DFT results

With r2SCAN+U shifted to the HSE06 gap, we obtain for monoclinic Fe$_4$OF$_7$ (P2$_1$) a refractive index n for 589 nm light polarised at 20° to the c axis of 1.67, a refractive index along the b axis at 589 nm of 1.71 and a refractive index at 589 nm for light polarized at 20° to a of 1.90.

With r2SCAN shifted to the HSE06 gap, we obtain for monoclinic NaAg$_2$AlF$_8$ (sodium silver aluminum fluoride) (C2/m) a refractive index at 589 nm for light polarized at 31° to a of 1.51, a 589 nm refractive index along an indicatrix axis inclined at 7° to b of 1.72 and a refractive index n for 589 nm light polarised at 37° to the c axis of 1.78.

Calculations on monoclinic Cs$_2$AmO$_2$F$_4$ (C2/m) with r2SCAN shifted to the HSE06 gap yield a refractive index n for 589 nm light polarised at 40° to the c axis of 1.56, a refractive index along the b axis at 589 nm of 1.59 and a refractive index at 589 nm for light polarized at 40° to a of 1.81.

With r2SCAN shifted to the HSE06 gap, we obtain for monoclinic KAu(SO$_4$)$_2$ (C2/c) a refractive index along the b axis at 589 nm of 1.64, a n (λ = 589 nm, E nearly ⊥ ab) of 1.95 and a refractive index at 589 nm for light polarized at 10° to a of 2.06.

With r2SCAN+rVV10 shifted to the HSE06 gap, we obtain for monoclinic C$_4$H$_2$O$_4$N$_2$ (P2$_1$/c) a refractive index n for 589 nm light polarised at 13° to the c axis of 1.59, a refractive index along the b axis at 589 nm of 1.82 and a refractive index at 589 nm for light polarized at 21° to a of 2.04.

As measured, Ca2Al3O5(OH)3 (orthorhombic) has a refractive index of 1.627 (at 589 nm, mean index). Calculations on orthorhombic Ca$_2$Al$_3$O$_5$(OH)$_3$ (Cmce) with r2SCAN shifted to the HSE06 gap yield a n$_a$(589 nm) of 1.62, a refractive index along the b axis at 589 nm of 1.63 and a refractive index for 589 nm light polarised parallel to the c-axis of 1.63.

Calculations on rhombohedral HgVF$_6$ (mercury vanadium fluoride) (R$\bar{3}$) with r2SCAN shifted to the HSE06 gap yield an ordinary-ray index of refraction at a wavelength of 589 nm of 1.69 and a refractive index for 589 nm light polarised parallel to the c-axis of 1.72.

With r2SCAN shifted to the HSE06 gap, we obtain for orthorhombic CaAg$_2$SiS$_4$ (I222) a n$_a$(589 nm) of 2.62, a refractive index along the b axis at 589 nm of 2.43 and a refractive index for 589 nm light polarised parallel to the c-axis of 2.59.